Crystal  Space group  System  Theory  Result  lab value
TaTiMo  I4mm, No. 107  -  DFT-PBEsol  mass per unit volume 11.04 g/cm³; average nearest-neighbor distance 2.711 Å; cell length a 3.197 Å; lattice constant c 9.564 Å; average Ti-site bond length (14 nearest neighbors) 2.961 Å  -
rock-salt CaS  Fm-3m  +2.4% uniaxial strain along [001]  DFT-PBEsol  mass per unit volume 2.637 g/cm³; average nearest-neighbor distance 2.807 Å; shortest Ca–X distance (X in the first shell) 2.807 Å; longest Ca–neighbour distance in the first coordination sphere 2.883 Å; average transverse strain -0.331 %  unstrained CaS (oldhamite, Fm-3m): density 2.602 g/cm³ (X-ray)